Calculated properties

* wurtzite GaN co-doped with Ca (8.33% of cation sites) and Hf (8.33% of cation sites), (0001) film under 0% biaxial strain, one quasirandom Ga₄₀Ca₄Hf₄N₄₈ supercell, lowest of the unconstrained polarization-reversal paths found, 48 f.u. reversed: PBEsol (remark: not checked against measurements) energy barrier to polarisation reversal, ΔEb 87.7 meV per formula unit
* OH-terminated amorphous Al₂O₃ (7.2 OH nm⁻²), O atom (bonded to C and Ti; one of 2 alike) of intact adsorbed Ti(OiPr)4, 0.45 nm⁻² coverage: r2SCAN on r2SCAN+rVV10 geometries (remark: one small patch, and a learned potential made the glass; the surface is metastable, as it has a lower form; a bond of the surface opens) Bader effective charge of oxygen in the ground state -1.11 e, Bader charge of O with the core hole (hole charge included) -0.69 e, Bader electrons gained by the adsorbate upon core-hole creation (overestimates the charge transfer) 0.16
* dissociation of adsorbed OH into adsorbed H and O on Al-terminated Ni₂Al₃(101̄1): rev-vdW-DF2 O-H bond length in the transition state (breaking bond) 1.35 Å, magnitude of the imaginary frequency at the transition state in the rigid-slab approximation 1355 cm^-1, Q_ads^TS (Bader, net) -1.92 e, ZPE correction to the forward barrier -0.18 eV
* low-density amorphous InGaZnO₄ (5.24 g/cm³), O atom (bonded to 2 Ga and 1 Zn; 3.08 Å from the defect) at an O vacancy with one H 2.5 Å away (charge -1; as H on metal; the missing O was bonded to 2 In and 2 Zn; the metals nearest to the vacant site are In at 1.7 Å, Zn at 1.8 Å, In at 2.1 Å, Zn at 2.3 Å and Ga at 3.4 Å): LAK on r2SCAN geometries (remark: such values missed their lab check; a learned potential made the glass; it may ionize in a larger cell; metals trap two of the electrons, and in HSE06 such forms are almost never as stable as charge +1) ¹⁷O quadrupole coupling C_Q (eQV_zz/h) 4.91 MHz
* cubic Y₂O₃ [No. 206], Feᵢ diffusion, path: the lowest for long-range travel, charge 0: r2SCAN (remark: a rival form or path lies close; the supercell may bias an open shell's anisotropy; not checked against measurements) lowest principal value of the elastic dipole difference, saddle point minus orientation-averaged ground state (positive = expansive) -3.9 eV, intermediate principal component of the activation elastic dipole, saddle point minus orientation-averaged ground state (positive if it expands the crystal) 4.0 eV, max. principal value of the migration dipole tensor, transition state minus orientational average of the ground state (> 0 for expansion) 6.2 eV
* hydroxyl-terminated hexagonal La₂O₃(0001) with a surface OH density of 10.0 nm⁻², band of the antisymmetric Si-C stretch of CH3 bonded to Si (mixed with the rock of CH3 bonded to Si; 2 modes per cell) at the reacting site after the step O-H* + SiMe3(NMe2) → O-SiMe3* + HNMe2, lateral cell size 1.2 nm²: r2SCAN+rVV10 (remark: not checked against measurements; one of several forms of this termination; the product may have lower forms) surface-normal component of the infrared intensity per cell 0.1 km/mol
* a Si dangling bond (backed by three Si) near the interface of HfO2 on Si(001), 0.7 Å into the Si from interface 2, the lower (001) face of Si against HfO2, total charge 0, reaction: Si• + H2S → Si-SH + H: HSE06 (remark: one path at one site in one model; the released atom ends up bonded, not free; not checked against measurements) energy of the reaction-path end point relative to the neutral dangling bond and H₂S at infinite separation -0.20 eV
* a-HfO₂ on a-In₃GaZn₂O₈, O atom (bonded to 1 H at 1.01 Å, 2 Hf at 2.27 to 2.33 Å and 1 In at 2.36 Å; bonded to the added H; 0.5 Å into the amorphous HfO2 from the interface) at an O vacancy with added 2 H (charge +4; at the interface) in a stack: r2SCAN ΔSCF on HSE06 geometries (remark: atoms' shifts narrowly missed their lab check; one small model of the interface; includes a wider rearrangement of the stack; the passivant doesn't stay bonded at the defect) change in the same atom's O 1s binding energy on introducing the defect 1.96 eV
* Ge dangling bond (backed by three O) with added O near the interface of GeO2 on Ge(001), 3.6 angstroms inside the GeO₂ (amorphous) from interface 2: HSE06 (remark: one site in one model; the site was built around H, so may be tight; a lower structure may be missing; the passivant also bonds to other atoms; not checked against measurements) binding energy of O relative to a free O atom (positive if bound), charge state +1 before and after binding 5.39 eV, dissociation energy to release a free O atom with the Fermi level at the VBM of Ge (positive if bound) 5.39 eV
* amorphous Ga-Zn-O with Ga:Zn = 5:1, O atom (bonded to 3 Ga at 1.84 to 1.93 Å) (the lower in coupling of 2 such), defect-free, melt-quenched sample 3: r2SCAN (remark: such values missed their lab check; a learned potential made the glass) ¹⁷O quadrupole coupling C_Q (eQV_zz/h) 5.94 MHz, quadrupole asymmetry parameter η 0.18
* α-quartz SiO2(0001) with 9.7 geminal silanols per nm², band of the O-H stretch of hydrogen-bonded OH bonded to Hf and Si (one mode per cell) at the reacting site after the step O-H* + HfCl4 → O-HfCl3* + HCl, 1.4 nm² cell: r2SCAN+rVV10 (remark: such values missed their lab check in r2SCAN+rVV10; the product may have lower forms; rough for a hydrogen-bonded group) fundamental frequency in the Morse oscillator model 3011 cm^-1
* amorphous In-Zn-O with In:Zn = 1:3, Zn atom (neighbours O at 1.95, 1.99 and 2.07 Å; H at 1.62 Å; nearest metal Zn at 2.74 Å; 1.62 Å from the defect) at an O vacancy with one H 3.2 Å away (charge -1; as H on metal; the missing O was bonded to 4 Zn; the metals nearest to the vacant site are Zn at 1.5 Å, Zn at 1.6 Å, Zn at 2.0 Å, Zn at 2.7 Å and Zn at 3.2 Å): r2SCAN (remark: such values missed their lab check; a learned potential made the glass; it may ionize in a larger cell; metals trap two of the electrons, and in HSE06 such forms are almost never as stable as charge +1; the sign means little, as η is near 1) ⁶⁷Zn NQCC (C_Q) 11.7 MHz, quadrupole asymmetry parameter η 0.92
* AlI3 adsorbed on Al-terminated Al3Ta(110) precovered with 17.2 Al per nm², 1.4 nm² cell: rev-vdW-DF2 shortest Al(adsorbate)–Al(surface) bond length 2.79 Å, shortest I-Al distance (adsorbate I, surface Al) 3.03 Å, d_max(Al-I) within the adsorbate 2.66 Å
* trigonal Ta₂C [No. 164], V in solid solution, chemical potentials bounded by the elemental phases or spontaneous vacancy formation, competing compounds not considered: PBEsol on r2SCAN geometries (remark: the same calculation in r2SCAN missed its lab check) equilibrium activation energy Q for diffusion via Ta vacancies in the Ta-rich limit, measured from its lowest-energy site 8.84 eV, Q (V_Ta mechanism, equilibrium, C-rich, from the most stable site) 7.84 eV
* wurtzite AlN [No. 186], Ga-C pair (GaAl–CN), charge +1, spin 1, about C1 symmetry, nucleus: Al with 3 N at 1.85 to 1.89 Å and 1 C at 1.98 Å, 1.98 Å from the atom with the most spin: PBEsol on HSE06 geometries (remark: the isotropic part lacks core polarization) ²⁷Al isotropic hyperfine coupling constant -14.7 MHz, ²⁷Al anisotropic hyperfine constant b (A∥ = a + 2b) 2.10 MHz
* 3C-SiC [No. 216], B-B pair (BSi–BC), 3C polytype, charge +1, C3v symmetry, local vibrational mode: the 2nd highest of 2, mostly of atoms other than the defect's B and B, 2-fold degenerate, in a phonon gap: PBEsol at r2SCAN's lattice (remark: its lab check passed, but had no case like this; may depend on the cell's size and k-points) harmonic vibrational frequency 659 cm^-1
* fivefold-coordinated site on GaF₃(011̄2), reaction Ga(tfac)2* + F* → Ga vacancy + GaF(tfac)2(g) (tfac = trifluoroacetylacetonate) at a top Ga atom (originally bonded to 5 F), lateral cell area of 2.01 nm²: rev-vdW-DF2//r2SCAN+rVV10 (remark: not checked against measurements; a state may be metastable) etch product desorption energy 3.17 eV
* (100)-oriented Si₀.₅Ge₀.₅ in the 2×1 dimer reconstruction with one chemisorbed Cl at every dimer atom, surface Cl atom (bonded to Al of the adsorbate; 2.2 Å above the adsorbate-free surface's top heavy atom) beside reacted AlEt3 (split into C4H10AlCl (with Cl from the slab, with no bond to the surface) and C2H5 (on Si)), 0.82 nm⁻² coverage: PBEsol ΔSCF on r2SCAN+rVV10 geometries (remark: its lab check passed, but had no case like this; one random arrangement of the alloy; other products may be lower) Cl 2p3/2 binding energy (referenced to the vacuum level of the adsorbate-free surface, calibrated to one measured line) 203.64 eV
* hexagonal MoP [No. 187], Fe diffusion via vacancies, P-site substitutional–vacancy pair, vacancy also on the P site: r2SCAN (remark: this method missed its lab check; an upper bound) activation energy for diffusion with a frozen-in vacancy concentration 1.85 eV
* pristine rhodium (111) substrate, surface Rh atom (bonded to 9 Rh, and to Mo of the adsorbate; 0.1 Å below the adsorbate-free surface's top heavy atom) beside intact adsorbed MoCl5, 1.01 nm⁻² coverage: PBEsol ΔSCF on r2SCAN+rVV10 geometries (remark: its lab check passed, but had no case like this; includes a rearrangement of the slab) Rh 3d5/2 core-level binding energy relative to EF (calibrated against one experimental peak) 307.08 eV, EB(Rh 3d5/2) − EB(substrate Rh 3d5/2) -0.13 eV
* pristine Al(111) slab, band of the bend of CH bonded to two C (the 5th highest in wavenumber of 6 such; 3 modes per cell) at the reacting site after the step RuCp2 → Ru(C5H5)* + C5H5*, lateral cell size 1.1 nm²: r2SCAN+rVV10 (remark: not checked against measurements; the product may have lower forms) surface-normal component of the infrared intensity per cell 1.8 km/mol
* HfZrO4 [Pc], Sr on Hf's site next to Ta on Hf's site, an ordered alloy, in its lowest form at each charge: r2SCAN (remark: its two charges lie on unlike sites or axes; not checked against measurements) (-2/-1) double acceptor level above the valence band 4.29 eV, linear pressure coefficient of ε(-1/-2) − E_VBM 16 meV/GPa, linear pressure coefficient of E_CBM − ε(-1/-2) -3 meV/GPa
* non-crystalline HfO₂ bearing 6.7 OH nm⁻², then with Cl in place of OH at 5.0 nm⁻², recoil ejection of Cl from the surface, individual trajectory of chlorine recoiling perpendicularly outward from 2.01 Å below the slab's highest atom, initial kinetic energy 7.69 eV, 3 Cl–Hf bonds to the surface, 0 K, 1.19 nm² cell: r2SCAN molecular dynamics (remark: the fragment may still share charge with the slab where its flight was stopped; a learned potential made the glass) restoring force on Cl at 75.82 fs 0.60 eV/Å, restoring force on Cl at 90.82 fs 0.41 eV/Å, restoring force on Cl at 105.82 fs 0.26 eV/Å
* a shorted capacitor of polar (Pca21) ZrO2 (001) between Ti-ended TiN(111) electrodes, 8 cation planes thick, rock-salt TiN strained to fit the film, abrupt single-domain model, polarization counted from cubic fluorite, with 1 O removed for each outermost cation at its top interface, polarized toward the top interface: r2SCAN+rVV10 (remark: not checked against measurements; a band edge is near the Fermi level in r2SCAN+rVV10, so carriers may spill into the film; the film became distorted at an interface) polarization along the film normal for the mid-film structure at zero electric field, with respect to cubic fluorite 44.6 μC/cm², electric displacement D at the film center 42.7 μC/cm²